DFT results

formula	symmetry	case	method	remark	result	lab value
MgCN2	I-42d	-	r²SCAN	-	volume 14 Å³/atom	-
Al₃NiSr₃Ge₂	P31m	neutral Al vacancy (VAl), 27-site supercell	HSE06	-	density of states within about 0.4 eV of the Fermi level 0.353 states/eV per atom	-
RaPdO2	Cmcm	N substituting for O, 1 in 16	r2SCAN+D3(BJ)	doubtful: it includes the strain energy of another functional's geometry	substitution energy 3.5 eV	-
BaTa2O6	C2/m	W substituting for Ta, 1 in 12	SOGGA	-	net spin moment of the cell 1 μB; largest spin moment on one atom 0.680 μB	-
CuNiTe	P4/nmm	(001) surface, 17.3 Å thin film	HSE06	-	work function 4.5 eV	-
SnVS₄	Pmn2₁	-	r2SCAN+rVV10	-	calculated band gap 0.0 eV	-
TaAgSe₃	Cmcm	-	LDA	doubtful: it includes the strain energy of another functional's geometry	formation energy -0.5 eV/atom	-
Al₅Rh₄Ti	P4/mmm	(110) surface, 6.3 Å thin film	PBEsol	-	surface energy 2.1 J/m2	-
Tl₃Cs₂Cl₅	C2/m	-	LDA	doubtful: it includes the strain energy of another functional's geometry	formation energy -1.5 eV/atom	-
CoRu₃TaTi₃	P4mm	neutral Ti vacancy (VTi) (site 1 of 3), supercell size: 32 atoms, reference: pure elements	r²SCAN	doubtful	formation energy 3.8 eV	-
Y5Ge3	P63/mcm	Li substituting for Ge, 8.33% Li	r²SCAN	-	lattice constant a 8.522 Å; lattice constant c 6.440 Å; mean distance from the doped site to its 11 nearest neighbours 3.258 Å; change in volume per atom 0.968 %	-
NbMoSn2S8	Pmm2	Ti substituting for Sn (site 2 of 2), 1 in 4	SevenNet-0 (machine-learned potential)	doubtful: it includes the strain energy of another functional's geometry	substitution energy -3.4 eV	-
Sn₂Pb₃SeTe₄	Imm2	(100) surface, 4.5 Å thin film	r²SCAN	-	surface energy 0.2 J/m2	-
Hf₃S₂SeTe₃	Cm	freestanding sheet, number of layers: 2	HSE06+D3(BJ)	doubtful	calculated smallest direct gap 0.276 eV	-
W₃NbCN₃	P6̄m2	Ta on the W site (TaW), 1 in every 9 substituted	HSE06	-	density of states within about 0.4 eV of the Fermi level 0.266 states/eV per atom	-
IrTa₃Zr₂	P6₃/mmc	(101̄0) surface, 9.5 Å thin film	HSE06	-	density of states within about 0.2 eV of the Fermi level 0.899 states/eV per atom	-
LaNiO3	R-3c	-	r²SCAN	-	lattice constant a 5.425 Å; lattice constant c 13.08 Å; density 7.337 g/cm³; mean distance to the nearest neighbour 2.034 Å; shortest distance between two atoms 1.923 Å	a = 3.84 Å (pseudocubic perovskite, pseudocubic cell, approximate), density 7.219 g/cm³ (rhombohedral)
Co2NiCu	P3m1	neutral Ni-on-Cu antisite, 36-atom cell, from the pure elements	MACE-MPA-0 (machine-learned potential)	-	formation energy 0.0 eV	-
ordered CsNa₀.₅Li₀.₅GeF₆	C2	-	PET-MAD-S 1.6+D3(BJ) (machine-learned potential)	-	bulk modulus 28 GPa	-
ScGe₂	Cmcm	(001) surface, 5.7 Å thin film	r²SCAN	-	surface energy 1.3 J/m2	-
MgSr₂S₃	P3̄m1	neutral interstitial Cu (Cuᵢ), 24-site supercell	r2SCAN+rVV10	doubtful	net spin moment of the cell 0.111 μB; largest spin moment on one atom 0.006 μB	-
AsS2	C2	sheet, 3 layers	r2SCAN+D3(BJ)	-	mean electron effective mass 1.28 m_e	-
CdK₂Cs₂As₂	R3̄m	-	PBEsol	-	volume 42 Å³/atom	-
RhMgSi₂	Cmcm	(010) surface, 4.5 Å thin film	v2-sregTM	-	work function 4.3 eV	-